Q: What does r2SCAN+rVV10 give for La2YCuTe5 (Cmc21, No. 36)?
A: The electrons per atom (filled shells, La 5d) is 1.9, the electrons per atom (filled shells, La 4f) is 0.2, the band centre from the valence band top (filled shells, La 4f) is -1.90 eV, the electrons per atom (filled shells, Y 4d) is 2.0, the electrons per atom (filled shells, Cu 3d) is 9.8 and the band centre from the valence band top (filled shells, Cu 3d) is -2.31 eV.

Task: estimate the r²SCAN result for SrAuGa (P-6m2).
Answer: calculated band gap with spin-orbit coupling 0.00 eV